crystal, symmetry, method, K_0 [GPa]
LaTi(PO4)2, C2, r2SCAN+U, 87
BiIn2S4, Imma, r2SCAN+rVV10, 61
Ta3Nb2W3, Immm, DFT (r2SCAN), 232
La5RuSn2, Pbam, DFT (r2SCAN), 49
SrCrTeO6, P-31c, DFT (r2SCAN), 105
C10H8Cl2MnN2, Pban, r2SCAN+rVV10, 27
Sc6Sn2O, P-3m1, DFT (r2SCAN), 85
Ra2NCl, R-3m, r2SCAN+rVV10, 42